Simulation summary

formula & space group & functional & average DOS within approximately ±0.2 eV of the Fermi level [states/eV per atom] \\
\hline
hexagonal Co$_{6}$MoTi & No. 187 & PBE & 0.944 \\